Relaxed structures from a DFT study of the etch step (*O)3Si(OSi(CH3)3) + HF(g) + NH3(g) → (*O)3SiF + NH3(g) + Si(CH3)3(OH)(g) (HF replacing OSi(CH3)3, with NH3 as the proton's relay) on amorphous SiO2 with 2.1 OSiMe3 and 2.1 OH per nm²

They can include metastable forms, forms that only their symmetry keeps from distorting, and reference structures, such as a clean host or a free molecule. Many lattices were held, and may come from another functional. Learned potentials proposed many of the starting structures, and made any amorphous part.

A slab (9 C, 1 F, 40 H, 1 N, 60 O and 32 Si atoms), relaxed in r2SCAN+rVV10 with the first 34 atoms held:
143
Lattice="12.0481 0 0 -0.1842 12.0409 0 0 0 30" pbc="T T F"
H 6.495 8.504 6
H 1.397 2.37 6.221
H 5.891 4.253 6.189
H 11.44 11.547 6.235
O 0.269 11.591 6.618
O 0.771 2.226 6.933
O 8.161 3.645 7.092
H 10.633 4.226 7.212
Si 6.606 3.958 7.436
Si 6.571 8.685 7.449
Si 0.771 0.764 7.654
O 7.192 10.182 7.744
H 2.94 4.14 7.884
Si 9.444 3.98 8.027
O 5.941 2.668 8.148
O 7.549 7.546 8.092
O 5.076 8.57 8.086
O 2.237 0.405 8.21
O 6.488 5.182 8.481
O 9.145 0.083 8.704
O 11.695 0.874 8.784
O 9.067 5.368 8.81
O 3.884 10.753 8.875
O 9.703 2.679 8.951
Si 7.654 6.183 8.968
Si 7.948 10.878 9.001
Si 3.326 0.06 9.346
Si 10.2 1.178 9.301
Si 4.285 9.267 9.312
O 8.806 9.659 9.647
O 2.968 8.441 9.835
O 6.863 11.426 10.101
O 5.329 9.28 10.562
O 2.308 11.819 10.685
Si 3.014 4.292 9.329
O 3.016 5.89 9.45
O 4.473 1.163 9.661
Si 5.365 2.515 9.667
O 4.387 3.75 9.996
O 1.81 3.579 10.148
O 7.318 6.431 10.531
Si 2.833 7.015 10.565
O 6.538 2.617 10.799
O 10.339 1.099 10.908
Si 9.209 9.476 11.211
O 1.392 6.761 11.26
O 10.688 10.019 11.484
O 11.746 3.265 11.566
O 4.13 7.018 11.57
Si 1.316 3.311 11.676
O 9.012 7.965 11.713
Si 7.104 11.477 11.701
O 9.044 3.166 11.799
Si 10.465 2.357 11.939
Si 4.964 8.395 11.904
Si 7.607 2.433 12.007
Si 7.674 7.078 11.963
Si 2.015 0.285 12.146
O 7.933 0.852 12.086
O 8.181 10.355 12.101
O 1.981 1.919 12.224
O 0.328 11.818 12.387
O 6.404 7.97 12.497
O 1.742 4.578 12.625
O 5.849 11.26 12.696
Si 1.18 6.113 12.752
O 3.967 9.237 12.848
Si 11.398 10.617 12.811
O 7.981 6.015 13.125
H 4.523 5.663 13.312
O 2.776 11.616 13.265
O 10.736 1.84 13.436
O 11.734 6.094 13.376
O 0.196 9.371 13.39
O 7.071 2.787 13.504
O 1.956 7.232 13.653
O 10.286 11.269 13.826
Si 3.366 10.261 13.952
H 5.336 4.537 14.174
N 4.794 5.395 14.255
Si 5.96 11.215 14.342
Si 1.147 8.469 14.356
H 8.01 10.314 14.363
Si 10.288 0.723 14.51
H 5.425 6.117 14.603
Si 8.315 6.303 14.712
Si 7.324 1.862 14.841
O 9.751 7.055 14.798
O 7.165 10.235 14.829
O 6.231 0.681 14.877
O 8.749 1.093 14.886
Si 11.27 6.512 14.908
O 2.274 9.503 14.878
O 4.583 10.641 14.935
H 3.585 5.327 15.159
H 7.111 8.18 15.184
O 7.146 7.227 15.359
O 0.146 7.778 15.415
O 8.477 4.929 15.503
O 11.183 0.764 15.831
H 7.783 4.298 15.757
F 2.792 5.306 15.779
O 11.442 5.281 15.895
H 3.89 2.813 16.02
O 7.039 2.807 16.111
H 10.602 9.663 16.164
H 4.319 1.177 16.568
H 1.354 11.023 16.618
H 9.15 10.47 16.78
C 4.293 2.23 16.855
H 0.47 2.652 16.881
C 10.212 10.281 16.977
H 1.798 3.804 17.074
H 5.36 5.25 17.158
Si 11.155 11.871 17.21
Si 5.949 2.855 17.408
C 0.849 3.471 17.499
Si 11.723 4.902 17.489
C 0.92 11.574 17.457
H 1.645 0.48 17.553
H 3.581 2.338 17.68
H 9.599 3.653 17.707
C 5.871 4.639 17.908
H 1.384 6.632 17.876
H 10.266 9.682 17.892
H 6.866 5.06 18.079
H 9.403 5.327 18.232
C 10.08 4.468 18.256
C 0.423 6.382 18.335
H 11.823 7.261 18.266
H 6.84 0.766 18.398
H 9.533 0.979 18.434
H 1.103 10.986 18.362
H 1.027 3.092 18.511
C 10.59 0.772 18.625
H 11.093 1.725 18.797
C 6.66 1.787 18.751
H 5.304 4.738 18.839
H 7.605 2.193 19.123
H 10.201 4.157 19.299
H 0.591 6.174 19.397
H 10.651 0.184 19.546
H 5.969 1.724 19.596

A slab (9 C, 1 F, 40 H, 1 N, 60 O and 32 Si atoms), relaxed in r2SCAN+rVV10 with the first 34 atoms held:
143
Lattice="12.0481 0 0 -0.1842 12.0409 0 0 0 30" pbc="T T F"
H 6.495 8.504 6
H 1.397 2.37 6.221
H 5.891 4.253 6.189
H 11.44 11.547 6.235
O 0.269 11.591 6.618
O 0.771 2.226 6.933
O 8.161 3.645 7.092
H 10.633 4.226 7.212
Si 6.606 3.958 7.436
Si 6.571 8.685 7.449
Si 0.771 0.764 7.654
O 7.192 10.182 7.744
H 2.94 4.14 7.884
Si 9.444 3.98 8.027
O 5.941 2.668 8.148
O 7.549 7.546 8.092
O 5.076 8.57 8.086
O 2.237 0.405 8.21
O 6.488 5.182 8.481
O 9.145 0.083 8.704
O 11.695 0.874 8.784
O 9.067 5.368 8.81
O 3.884 10.753 8.875
O 9.703 2.679 8.951
Si 7.654 6.183 8.968
Si 7.948 10.878 9.001
Si 3.326 0.06 9.346
Si 10.2 1.178 9.301
Si 4.285 9.267 9.312
O 8.806 9.659 9.647
O 2.968 8.441 9.835
O 6.863 11.426 10.101
O 5.329 9.28 10.562
O 2.308 11.819 10.685
Si 2.987 4.293 9.337
O 2.939 5.885 9.509
O 4.472 1.168 9.659
Si 5.354 2.527 9.669
O 4.373 3.761 9.983
O 1.792 3.553 10.146
O 7.295 6.44 10.523
Si 2.8 7.035 10.606
O 6.51 2.647 10.826
O 10.316 1.063 10.906
Si 9.238 9.468 11.22
O 1.365 6.862 11.333
O 11.693 3.247 11.518
O 4.105 7.025 11.602
O 10.738 9.914 11.551
Si 1.257 3.307 11.662
O 8.969 7.963 11.741
Si 7.12 11.472 11.694
O 9.039 3.157 11.783
Si 10.443 2.324 11.928
Si 4.931 8.414 11.893
Si 7.596 2.448 12.017
Si 7.615 7.097 11.955
O 7.892 0.865 12.092
O 8.235 10.394 12.092
Si 2.015 0.274 12.151
O 1.895 1.908 12.223
O 6.372 8.022 12.488
O 0.396 11.673 12.459
O 1.613 4.595 12.611
O 5.859 11.217 12.672
Si 1.04 6.137 12.763
O 3.92 9.238 12.83
Si 11.488 10.441 12.908
O 7.794 6.018 13.135
O 11.534 6.11 13.244
O 2.891 11.718 13.235
O 10.734 1.789 13.418
O 0.209 9.209 13.55
O 7.169 2.802 13.554
O 1.828 7.059 13.846
Si 3.337 10.304 13.911
O 10.363 11.181 13.882
H 3.919 6.816 14.329
Si 5.953 11.223 14.31
Si 10.343 0.646 14.491
H 8.093 10.582 14.508
Si 7.912 6.345 14.739
Si 1.147 8.321 14.741
O 6.207 0.702 14.821
O 8.77 0.926 14.828
Si 7.4 1.789 14.821
Si 11.082 6.365 14.815
O 2.21 9.621 14.786
O 7.217 10.327 14.833
O 4.604 10.591 14.899
O 9.485 6.511 15.012
H 7.261 8.587 14.965
H 5.254 7.389 15.242
O 7.059 7.659 15.193
N 4.337 6.893 15.264
O 11.766 7.715 15.367
O 7.128 5.257 15.63
H 4.527 5.956 15.618
H 7.351 4.314 15.708
O 11.581 5.08 15.653
O 11.199 0.799 15.84
H 3.597 7.357 15.835
H 4.223 1.671 16.231
O 7.254 2.656 16.176
F 1.947 7.805 16.18
H 10.563 9.688 16.232
H 4.31 3.431 16.288
H 1.443 11.072 16.408
C 4.474 2.519 16.873
H 0.976 2.743 16.875
H 9.201 10.575 16.945
H 9.849 3.012 17.126
C 10.265 10.337 17.06
H 1.955 4.181 17.183
Si 11.28 11.893 17.193
Si 11.627 4.741 17.274
C 1.055 11.566 17.302
H 1.79 0.461 17.437
Si 6.224 2.42 17.495
C 1.059 3.638 17.499
H 9.193 4.616 17.486
H 6.18 11.982 17.526
H 3.765 2.534 17.705
C 10.014 3.925 17.704
H 0.646 6.863 17.988
H 10.366 9.752 17.981
H 10.94 6.959 18.124
C 6.585 0.75 18.227
H 6.538 4.764 18.216
H 1.28 10.918 18.155
C 11.802 6.3 18.273
H 7.633 0.661 18.529
H 1.207 3.329 18.538
C 10.922 0.785 18.71
H 9.866 1.063 18.67
C 6.564 3.785 18.704
H 9.958 3.669 18.767
H 11.502 1.697 18.86
H 5.972 0.586 19.119
H 7.541 3.675 19.179
H 11.859 6.062 19.341
H 5.803 3.778 19.491
H 11.065 0.147 19.588

A slab (9 C, 1 F, 40 H, 1 N, 60 O and 32 Si atoms), relaxed in r2SCAN+rVV10 with the first 34 atoms held:
143
Lattice="12.0481 0 0 -0.1842 12.0409 0 0 0 30" pbc="T T F"
H 6.495 8.504 6
H 1.397 2.37 6.221
H 5.891 4.253 6.189
H 11.44 11.547 6.235
O 0.269 11.591 6.618
O 0.771 2.226 6.933
O 8.161 3.645 7.092
H 10.633 4.226 7.212
Si 6.606 3.958 7.436
Si 6.571 8.685 7.449
Si 0.771 0.764 7.654
O 7.192 10.182 7.744
H 2.94 4.14 7.884
Si 9.444 3.98 8.027
O 5.941 2.668 8.148
O 7.549 7.546 8.092
O 5.076 8.57 8.086
O 2.237 0.405 8.21
O 6.488 5.182 8.481
O 9.145 0.083 8.704
O 11.695 0.874 8.784
O 9.067 5.368 8.81
O 3.884 10.753 8.875
O 9.703 2.679 8.951
Si 7.654 6.183 8.968
Si 7.948 10.878 9.001
Si 3.326 0.06 9.346
Si 10.2 1.178 9.301
Si 4.285 9.267 9.312
O 8.806 9.659 9.647
O 2.968 8.441 9.835
O 6.863 11.426 10.101
O 5.329 9.28 10.562
O 2.308 11.819 10.685
Si 3.049 4.359 9.297
O 3.184 5.956 9.344
Si 5.332 2.519 9.641
O 4.463 1.162 9.652
O 4.376 3.752 9.994
O 1.804 3.698 10.082
O 7.341 6.427 10.546
Si 2.943 6.98 10.553
O 6.515 2.609 10.739
O 10.292 1.122 10.92
Si 9.198 9.514 11.229
O 11.69 3.306 11.324
O 1.651 6.443 11.322
Si 1.255 3.363 11.562
O 4.23 7.036 11.557
O 10.653 10.07 11.627
O 8.976 3.258 11.651
O 9.039 7.988 11.699
Si 7.097 11.526 11.712
Si 10.408 2.488 11.815
Si 7.569 2.5 11.937
Si 4.993 8.419 11.915
Si 7.71 7.1 11.959
Si 1.959 0.323 12.1
O 7.899 0.922 12.117
O 1.903 1.947 12.107
O 8.136 10.368 12.091
O 0.264 11.905 12.391
O 6.442 7.996 12.521
O 1.594 4.434 12.702
O 5.839 11.338 12.718
O 4.03 9.264 12.897
Si 11.186 10.89 12.92
Si 1.408 6.201 12.957
O 1.224 7.916 13.099
O 8.065 6.095 13.176
O 2.742 11.68 13.217
O 10.652 2.197 13.391
O 7.021 2.986 13.389
O 10.007 11.701 13.694
O -0.012 5.878 13.803
Si 3.355 10.335 13.913
F 2.665 6.144 13.989
O 11.802 9.912 14.031
H 1.218 3.734 14.131
Si 10.123 1.087 14.444
Si 0.898 8.817 14.359
Si 5.916 11.422 14.365
H 6.665 7.824 14.518
Si 8.427 6.537 14.713
O 6.114 0.934 14.808
Si 7.179 2.141 14.769
O 2.224 9.633 14.827
O 9.93 7.105 14.869
O 4.531 10.806 14.917
O 8.66 1.523 14.968
H 7.403 9.777 14.966
O 7.213 10.728 15.011
H 0.419 2.517 15.078
N 0.988 3.37 15.105
Si 11.441 6.592 15.12
O 7.429 7.785 15.11
H 1.862 3.191 15.6
H 0.449 4.104 15.593
O 0.299 7.881 15.554
O 11.152 1.13 15.697
O 8.355 5.297 15.727
H 3.847 2.205 15.792
H 3.868 3.992 15.764
H 7.655 4.623 15.751
O 6.812 3.134 15.995
H 10.576 9.991 16.146
O 11.517 5.499 16.326
H 1.372 11.458 16.34
C 3.98 3.106 16.4
H 9.15 10.876 16.703
C 10.202 10.661 16.924
Si 11.362 0.189 17.072
H 3.215 3.13 17.185
Si 5.661 3.097 17.207
C 0.964 11.969 17.217
H 1.679 0.881 17.332
H 5.788 0.66 17.605
H 5.897 5.533 17.575
H 9.621 3.767 17.841
H 10.236 10.128 17.88
Si 11.399 5.483 17.986
H 0.873 3.514 18.147
H 1.208 11.358 18.091
C 5.901 1.559 18.219
C 5.898 4.64 18.207
H 1.767 5.042 18.238
H 10.593 7.793 18.223
H 8.981 5.34 18.288
H 9.654 1.355 18.426
H 0.303 7.744 18.374
C 10.721 1.142 18.537
C 9.81 4.649 18.458
C 0.853 4.53 18.556
C 11.429 7.221 18.639
H 6.896 1.537 18.673
H 11.237 2.092 18.693
H 6.844 4.619 18.754
H 5.091 4.747 18.938
H 5.166 1.505 19.028
H 10.845 0.545 19.446
H 9.807 4.346 19.51
H 0.884 4.438 19.646
H 11.324 7.223 19.729

A slab (9 C, 1 F, 40 H, 1 N, 60 O and 32 Si atoms), relaxed in r2SCAN+rVV10 with the first 34 atoms held:
143
Lattice="12.0481 0 0 -0.1842 12.0409 0 0 0 30" pbc="T T F"
H 6.495 8.504 6
H 1.397 2.37 6.221
H 5.891 4.253 6.189
H 11.44 11.547 6.235
O 0.269 11.591 6.618
O 0.771 2.226 6.933
O 8.161 3.645 7.092
H 10.633 4.226 7.212
Si 6.606 3.958 7.436
Si 6.571 8.685 7.449
Si 0.771 0.764 7.654
O 7.192 10.182 7.744
H 2.94 4.14 7.884
Si 9.444 3.98 8.027
O 5.941 2.668 8.148
O 7.549 7.546 8.092
O 5.076 8.57 8.086
O 2.237 0.405 8.21
O 6.488 5.182 8.481
O 9.145 0.083 8.704
O 11.695 0.874 8.784
O 9.067 5.368 8.81
O 3.884 10.753 8.875
O 9.703 2.679 8.951
Si 7.654 6.183 8.968
Si 7.948 10.878 9.001
Si 3.326 0.06 9.346
Si 10.2 1.178 9.301
Si 4.285 9.267 9.312
O 8.806 9.659 9.647
O 2.968 8.441 9.835
O 6.863 11.426 10.101
O 5.329 9.28 10.562
O 2.308 11.819 10.685
Si 3.043 4.31 9.313
O 3.095 5.906 9.407
O 4.471 1.161 9.664
Si 5.362 2.51 9.655
O 4.389 3.739 10.003
O 1.818 3.6 10.113
O 7.356 6.406 10.549
Si 2.85 7 10.546
O 6.564 2.617 10.743
O 10.352 1.11 10.913
O 1.402 6.647 11.18
Si 9.201 9.496 11.218
O 10.672 10.068 11.517
Si 1.347 3.33 11.634
O 11.772 3.272 11.567
O 4.12 7.022 11.575
O 9.029 7.981 11.703
Si 7.103 11.496 11.71
O 9.056 3.197 11.757
Si 10.467 2.391 11.909
Si 4.967 8.383 11.901
Si 7.613 2.466 11.959
Si 7.703 7.083 11.978
Si 2.006 0.283 12.138
O 7.933 0.885 12.089
O 8.159 10.36 12.096
O 1.978 1.927 12.218
O 0.314 11.85 12.424
O 6.405 7.949 12.484
O 1.788 4.557 12.624
Si 1.178 6.113 12.722
O 5.84 11.312 12.705
O 4.012 9.254 12.865
Si 11.338 10.679 12.859
O 8.059 6.097 13.203
O 11.716 6.018 13.296
O 2.767 11.629 13.263
O 10.716 1.915 13.445
O 7.053 2.914 13.414
O 1.883 7.388 13.475
O 0.071 9.468 13.563
O 10.214 11.38 13.824
Si 3.377 10.271 13.947
H 0.225 2.506 14.332
Si 1.1 8.501 14.376
Si 5.941 11.363 14.354
Si 10.151 0.799 14.501
H 1.526 3.559 14.599
Si 8.472 6.599 14.723
O 6.094 0.872 14.803
Si 7.219 2.024 14.773
H 7.541 9.768 14.819
O 8.661 1.293 14.875
O 10.019 6.904 14.867
O 2.274 9.52 14.865
O 4.577 10.713 14.93
N 0.81 2.973 15.037
Si 11.573 6.257 14.968
O 7.715 8.04 15.044
O 7.265 10.698 14.957
F 1.171 5.53 15.089
H 6.783 7.903 15.245
H 4.029 3.919 15.419
O 0.235 7.708 15.477
H 3.894 2.15 15.563
H 1.219 2.272 15.65
H 0.195 3.634 15.56
H 7.623 4.659 15.665
O 11.047 0.908 15.84
O 7.852 5.587 15.818
O 6.933 3.006 16.022
O 11.123 5.011 15.999
H 10.842 9.697 16.016
C 4.044 3.079 16.121
H 1.482 11.673 16.083
H 9.389 10.404 16.722
H 3.21 3.219 16.82
C 10.469 10.277 16.862
Si 5.637 3.027 17.097
C 1.093 11.887 17.083
Si 11.276 11.926 17.101
H 1.705 0.797 17.428
H 5.629 0.587 17.526
H 9.629 2.883 17.468
H 5.827 5.458 17.51
Si 10.986 4.943 17.651
H 1.49 11.11 17.743
H 8.643 4.307 17.799
H 10.611 9.664 17.759
H 1.396 4.87 17.925
H 9.796 7.085 17.909
H 0.733 3.227 17.973
C 5.723 1.49 18.137
C 9.577 3.806 18.053
C 5.78 4.56 18.131
H 11.538 7.311 18.105
C 0.563 4.262 18.291
C 10.701 6.645 18.338
C 10.866 0.617 18.704
H 9.775 0.684 18.736
H 6.673 1.438 18.679
H 6.668 4.548 18.768
H 4.903 4.639 18.782
H 4.918 1.476 18.878
H 11.27 1.613 18.895
H 9.555 3.535 19.113
H 0.596 4.264 19.386
H 10.582 6.611 19.426
H 10.997 12.008 19.528

A slab (9 C, 1 F, 40 H, 1 N, 60 O and 32 Si atoms), relaxed in r2SCAN+rVV10 with the first 34 atoms held:
143
Lattice="12.0481 0 0 -0.1842 12.0409 0 0 0 30" pbc="T T F"
H 6.495 8.504 6
H 1.397 2.37 6.221
H 5.891 4.253 6.189
H 11.44 11.547 6.235
O 0.269 11.591 6.618
O 0.771 2.226 6.933
O 8.161 3.645 7.092
H 10.633 4.226 7.212
Si 6.606 3.958 7.436
Si 6.571 8.685 7.449
Si 0.771 0.764 7.654
O 7.192 10.182 7.744
H 2.94 4.14 7.884
Si 9.444 3.98 8.027
O 5.941 2.668 8.148
O 7.549 7.546 8.092
O 5.076 8.57 8.086
O 2.237 0.405 8.21
O 6.488 5.182 8.481
O 9.145 0.083 8.704
O 11.695 0.874 8.784
O 9.067 5.368 8.81
O 3.884 10.753 8.875
O 9.703 2.679 8.951
Si 7.654 6.183 8.968
Si 7.948 10.878 9.001
Si 3.326 0.06 9.346
Si 10.2 1.178 9.301
Si 4.285 9.267 9.312
O 8.806 9.659 9.647
O 2.968 8.441 9.835
O 6.863 11.426 10.101
O 5.329 9.28 10.562
O 2.308 11.819 10.685
Si 3.009 4.28 9.324
O 2.987 5.873 9.459
O 4.473 1.162 9.662
Si 5.358 2.517 9.663
O 4.386 3.751 9.992
O 1.812 3.507 10.103
O 7.317 6.422 10.53
Si 2.829 7.016 10.561
O 6.53 2.615 10.798
O 10.333 1.092 10.909
O 1.366 6.818 11.222
Si 9.18 9.475 11.221
O 11.741 3.262 11.531
O 10.653 10.025 11.521
Si 1.313 3.302 11.636
O 4.126 7.014 11.555
O 9.004 7.963 11.7
Si 7.082 11.494 11.702
O 9.041 3.182 11.751
Si 10.456 2.376 11.904
Si 4.968 8.369 11.904
Si 7.611 2.449 11.99
Si 7.684 7.055 11.968
Si 1.988 0.265 12.141
O 7.928 0.864 12.095
O 8.14 10.352 12.114
O 1.942 1.902 12.231
O 0.308 11.78 12.392
O 1.737 4.6 12.522
O 6.406 7.936 12.508
Si 1.128 6.128 12.687
O 5.804 11.326 12.682
Si 11.377 10.589 12.847
O 3.998 9.226 12.875
O 8.049 5.974 13.097
O 11.706 6.198 13.319
O 2.721 11.571 13.268
O 10.696 1.878 13.423
O 7.135 2.834 13.501
O 0.109 9.338 13.49
O 1.969 7.187 13.631
O 10.293 11.288 13.872
Si 3.317 10.215 13.958
H 7.879 10.309 14.258
Si 5.874 11.302 14.327
Si 1.085 8.359 14.358
Si 10.258 0.749 14.478
Si 8.447 6.31 14.657
Si 7.323 1.894 14.821
O 7.107 10.379 14.839
O 6.152 0.782 14.861
O 8.724 1.072 14.899
O 8.429 7.921 14.897
O 2.225 9.427 14.871
O 4.508 10.709 14.939
F 0.512 4.739 14.963
O 9.93 5.804 14.994
H 7.588 8.382 15.008
Si 11.547 6.04 15.078
O 0.15 7.568 15.42
O 7.352 5.624 15.638
H 7.304 4.657 15.657
O 11.177 0.896 15.814
H 4.025 2.366 16.12
O 7.139 2.842 16.118
H 10.499 9.768 16.238
H 4.31 4.108 16.336
H 12.004 2.613 16.448
H 1.419 3.37 16.593
H 9.024 10.634 16.673
C 4.363 3.131 16.828
O 11.559 5.637 16.836
H 1.213 11.036 16.811
N 0.498 3.276 17.018
H 0.027 4.298 16.99
C 10.058 10.443 16.979
Si 11.023 12.005 17.209
H 9.239 7.739 17.314
Si 6.093 2.763 17.425
H 5.727 0.31 17.515
H 1.548 0.541 17.643
C 0.765 11.667 17.585
H 3.682 3.14 17.687
H 0.228 8.565 17.887
H 10.021 9.904 17.931
H 0.582 2.914 17.962
H 8.677 6.205 17.956
H 9.539 1.535 18.136
C 9.373 7.029 18.134
C 6.171 1.061 18.173
H 6.625 5.052 18.157
Si 11.119 6.406 18.226
H 7.202 0.758 18.382
C 10.404 1.002 18.546
H 0.873 11.14 18.538
C 6.672 4.061 18.616
C 0.262 7.779 18.644
H 1.292 7.409 18.683
H 7.707 3.884 18.924
H 11.065 1.746 19.001
H 5.626 1.037 19.123
H 9.082 7.526 19.066
H 10.591 4.232 19.336
H 10.043 0.367 19.361
H 6.053 4.07 19.518
C 11.229 5.093 19.567
H 0.027 8.222 19.618
H 0.207 4.737 19.717
H 10.891 5.493 20.528

A slab (9 C, 1 F, 40 H, 1 N, 60 O and 32 Si atoms), relaxed in r2SCAN+rVV10 with the first 34 atoms held:
143
Lattice="12.0481 0 0 -0.1842 12.0409 0 0 0 30" pbc="T T F"
H 6.495 8.504 6
H 1.397 2.37 6.221
H 5.891 4.253 6.189
H 11.44 11.547 6.235
O 0.269 11.591 6.618
O 0.771 2.226 6.933
O 8.161 3.645 7.092
H 10.633 4.226 7.212
Si 6.606 3.958 7.436
Si 6.571 8.685 7.449
Si 0.771 0.764 7.654
O 7.192 10.182 7.744
H 2.94 4.14 7.884
Si 9.444 3.98 8.027
O 5.941 2.668 8.148
O 7.549 7.546 8.092
O 5.076 8.57 8.086
O 2.237 0.405 8.21
O 6.488 5.182 8.481
O 9.145 0.083 8.704
O 11.695 0.874 8.784
O 9.067 5.368 8.81
O 3.884 10.753 8.875
O 9.703 2.679 8.951
Si 7.654 6.183 8.968
Si 7.948 10.878 9.001
Si 3.326 0.06 9.346
Si 10.2 1.178 9.301
Si 4.285 9.267 9.312
O 8.806 9.659 9.647
O 2.968 8.441 9.835
O 6.863 11.426 10.101
O 5.329 9.28 10.562
O 2.308 11.819 10.685
Si 3.013 4.282 9.323
O 3.003 5.877 9.45
O 4.474 1.161 9.662
Si 5.36 2.517 9.664
O 4.387 3.75 9.993
O 1.814 3.528 10.114
O 7.323 6.42 10.533
Si 2.838 7.013 10.555
O 6.53 2.618 10.799
O 10.331 1.088 10.908
O 1.374 6.804 11.213
Si 9.181 9.48 11.221
O 11.739 3.257 11.526
O 10.655 10.029 11.516
Si 1.31 3.299 11.642
O 4.127 7.015 11.559
O 9.044 3.183 11.744
O 9.007 7.967 11.703
Si 7.083 11.496 11.702
Si 10.454 2.371 11.903
Si 4.97 8.372 11.906
Si 7.612 2.453 11.99
Si 7.688 7.06 11.969
Si 1.99 0.267 12.141
O 7.925 0.868 12.093
O 8.142 10.356 12.112
O 1.948 1.904 12.229
O 0.308 11.787 12.39
O 1.718 4.593 12.549
O 6.407 7.937 12.508
Si 1.129 6.125 12.676
O 5.806 11.328 12.685
Si 11.376 10.598 12.843
O 3.999 9.224 12.879
O 8.055 5.989 13.111
O 11.691 6.189 13.289
O 2.722 11.57 13.265
O 10.695 1.875 13.418
O 7.146 2.843 13.502
O 0.116 9.342 13.471
O 1.949 7.185 13.632
O 10.295 11.286 13.873
Si 3.322 10.221 13.96
H 7.923 10.403 14.347
Si 5.874 11.318 14.331
Si 1.087 8.376 14.352
Si 10.269 0.752 14.486
Si 8.418 6.342 14.675
Si 7.335 1.898 14.82
O 6.15 0.801 14.855
O 8.723 1.055 14.884
O 8.391 7.948 14.91
O 2.229 9.428 14.872
O 7.1 10.391 14.856
O 4.512 10.714 14.939
O 9.914 5.87 15.039
Si 11.514 6.094 15.008
H 7.56 8.439 14.956
F 0.415 4.781 15.064
O 0.129 7.582 15.402
H 7.308 4.659 15.656
O 7.343 5.628 15.651
O 11.181 0.896 15.811
O 7.183 2.845 16.119
H 4.026 2.718 16.242
H 10.375 9.88 16.382
H 4.57 4.393 16.47
H 0.252 2.807 16.696
H 8.913 10.781 16.788
C 4.5 3.41 16.946
H 1.639 3.632 16.897
O 11.524 5.75 16.974
H 1.104 11.07 17.044
C 9.943 10.58 17.104
H -0.05 4.848 17.17
Si 11.122 0.096 17.273
N 0.73 3.458 17.317
H 9.205 7.861 17.268
H 5.54 0.406 17.437
Si 6.181 2.802 17.464
H 1.453 0.627 17.768
H 3.855 3.508 17.826
H 0.15 8.736 17.822
C 0.647 11.767 17.755
H 8.649 6.334 17.938
C 6.08 1.065 18.121
H 9.321 1.567 18.052
C 9.312 7.184 18.119
H 9.892 10.067 18.07
H 0.881 2.991 18.204
H 7.071 0.633 18.295
H 6.935 4.981 18.321
Si 11.054 6.607 18.343
C 10.274 1.24 18.48
C 0.181 8.018 18.643
H 10.85 2.14 18.709
C 6.946 3.955 18.699
H 1.212 7.663 18.735
H 0.699 11.306 18.746
H 7.985 3.681 18.908
H 8.957 7.708 19.013
H 5.55 1.058 19.079
H 10.06 0.731 19.425
H 6.397 3.935 19.645
H 10.524 4.515 19.575
H -0.076 8.543 19.57
C 11.164 5.386 19.752
H 0.139 5.03 19.908
H 10.833 5.854 20.684
